First-principles data

r²SCAN+rVV10 predicts that the reaction GeH4(g) → GeH3* + H* (dissociative adsorption) at the two atoms of one dimer (bare Si and bare Si) on clean Si(001)-2x1 with its in-plane lattice constant changed by −1.5% (cell cross-section 2.29 nm² parallel to the surface) has a d(Ge–Si) at the TS (bond formed) of 2.95 Å, a d(H–Si) at the TS (bond formed) of 1.59 Å, a R(Ge-H) in the transition-state geometry, bond broken of 1.84 Å and a lower bound on the size of the imaginary frequency along the reaction coordinate at the TS of 215 cm^-1.